DFT results

Calculations on TiCl₂ on Al-terminated γ-TiAl(110) with r²SCAN+rVV10//rev-vdW-DF2 (remark: the same calculation in rev-vdW-DF2 missed its lab check; the energy of spin polarization is rev-vdW-DF2's; the slab's lower magnetic state isn't used) yield a formation energy (against Ti(s), HCl(g) and H2(g)) of -4.02 eV. With r²SCAN+rVV10//rev-vdW-DF2, we obtain for Al(N(CH₃)₂)3* + CoCl₂* → Al(N(CH₃)₂)3Cl* + CoCl* on the Al/Co-terminated CoAl(110) surface (remark: this method puts whole depositions too far uphill; the energy of spin polarization is rev-vdW-DF2's; the program warned about an electronic state; the slab's lower magnetic state isn't used) a reaction energy (each species adsorbed separately) of -0.02 eV. Calculations on polar orthorhombic (Pca21) ZrO2 ((101) film at -1% biaxial strain, single domain, axis 1 the long one and 3 along the polarization as counted from fluorite) with r²SCAN (remark: not checked against measurements) yield a piezoelectric constant e33 of -1.62 C/m², a piezoelectric constant e31 of -1.79 C/m², a piezoelectric constant e32 of -2.08 C/m², a piezoelectric constant e15 of -0.29 C/m² and a piezoelectric constant e24 of 0.72 C/m². Calculations on the gas-phase dissociative ionization e⁻ + HfCl(NH2)3 → HfCl(NH2)2⁺ + NH2 + 2 e⁻ with CCSD(T)//ωB97X-D3(BJ) (remark: not checked against measurements) yield a thermochemical threshold energy at 0 K of 11.07 eV. Calculations on a single Sb_Si defect 3.1 Å beneath the Si-terminated (111) surface of C54-TiSi₂ (a < b < c setting) with RPBE on rescaled rev-vdW-DF2 geometries (remark: the same calculation in rev-vdW-DF2 missed its lab check on pure metals; the clean surface is partly reconstructed) yield a substitution energy (Sb taken from gaseous SbH3 minus 3/2 H2, Si returned to solid Si) of 0.22 eV and a segregation energy (from the like site 4.4 Å deep, negative if this site is favored) of -0.03 eV. Calculations on the reaction N₂H₄* + F* → NH₂NH* + HF* on Mo(110) precovered with 10.7 F per nm² (A = 1.12 nm²) with RPBE//rev-vdW-DF2 (remark: the layer rearranges into a higher form than its reference, and a lower one may exist; the layer has a lower arrangement that the search missed) yield an activation barrier from the separately adsorbed reactants of 1.48 eV. Calculations on a surface Al atom (bonded to 6 Ni and 2 Al, and to C and Al of the adsorbate; 0.3 Å above the adsorbate-free surface's top heavy atom) beside intact adsorbed AlEt3 on clean NiAl(110) surface (adsorbate coverage of 1.08 per nm²) with r²SCAN ΔSCF on r²SCAN+rVV10 geometries (remark: its lab check passed, but had no case like this; its calibration, in a metal, may not carry over) yield a core-level Al 2p3/2 binding energy (from the Fermi level, calibrated to one measured line) of 72.62 eV. With r²SCAN+rVV10, we obtain for an O atom (bonded to C) of intact adsorbed CO on clean Ru(0001) surface (adsorbate coverage of 0.99 per nm²) a bond length O-C of 1.15 Å and a height above the adsorbate-free surface's top heavy atom of 3.1 Å. With ωB97X-D3(BJ), we obtain for gaseous P(OMe)2⁻ (singlet, anion of: dimethoxophosphorus) a zero-point energy of 2.279 eV. Calculations on the gas-phase protolysis MoO2F2 + HCl → MoO2ClF + HF with ωB97X-D3(BJ) yield a reaction entropy at 298 K and 1 bar of 4.1 J/(mol K) and a zero-point contribution to the reaction enthalpy of 4.2 kJ/mol. Calculations on wurtzite GaN doped with 4.17% Sb on the cation sites (stress-free, one Ga₄₆Sb₂N₄₈ SQS, homogeneous ferroelectric reversal along the path through the layered-hexagonal nonpolar reference) with GGA-PBEsol (remark: not checked against measurements) yield an energy of the reversed state relative to the start, with the dopants left in place of 0.0 meV per formula unit and a spontaneous polarization (half the charge switched along c) of 128.5 μC/cm². Calculations on the reaction Y(acac)* + F* + Sn(acac)2(g) → Y(acac)2* + SnF(acac)(g) at a top Y atom (originally bonded to 8 F) on (010) surface of YF₃ (cell area 1.66 nm²) with r²SCAN+rVV10 (remark: not checked against measurements; a state may be metastable) yield a reaction energy of the ligand's uptake of -0.15 eV. With r²SCAN + Landauer transport, we obtain for Cl substituting for Si at the Σ5 (310)[001] symmetric tilt grain boundary in fluorite CoSi2 (solute coverage 1.12 atoms/nm²) (remark: this method missed its lab check on pure metals' clean boundaries; a lower structure may exist; may not be converged) a specific resistance added to the clean boundary's of 0.42 fΩ m², a specific resistance of 2.77 fΩ m², a mean electron reflection probability of 68.8 % and a Landauer conductance per area of 0.2482 ×10¹⁵ S/m². Calculations on an O atom (neighbours Ga at 1.81 Å (which has 4 O), Ga at 1.83 Å (4 O), In at 2.26 Å (3 O); 2.77 Å from the defect) at an O vacancy holding one H (charge -1; as H on metal; the missing O was bonded to 4 In; nearest metals In at 1.9 Å, In at 2.0 Å, In at 2.5 Å, In at 2.7 Å and Ga at 3.6 Å) in a-InGaZnO₄ at a low density of 5.53 g/cm³ with HSE06 ΔSCF on r²SCAN geometries (remark: not checked against measurements; a learned potential made the glass; metals trap two of the electrons, and in HSE06 such forms are almost never as stable as charge +1; includes a lasting rearrangement of the glass; without the cell's charged background, about 0.2 eV higher per unit of positive charge) yield a core-level O 1s binding-energy shift (relative to its element's mean in the defect-free film) of 0.12 eV. Calculations on the elementary step NiCl₂* + SiCl₃* → NiCl* + SiCl₄* on Si-terminated NiSi₂(111) with r²SCAN+rVV10//rev-vdW-DF2 (remark: the same calculation in rev-vdW-DF2 missed its lab check; a lower minimum lies just before the saddle; only an estimate, as no saddle converged; further bonds break past the saddle) yield an activation barrier from the separately adsorbed reactants of 0.61 eV. With LAK on r²SCAN geometries, we obtain for an In atom (bonded to 6 O at 2.06 to 2.47 Å) in a-InGaZnO (In:Ga:Zn = 4:1:1) (quenched structure 4, no defects) (remark: such values missed their lab check, which had only other elements; a learned potential made the glass) a quadrupole coupling C_Q of ¹¹⁵In of 205 MHz.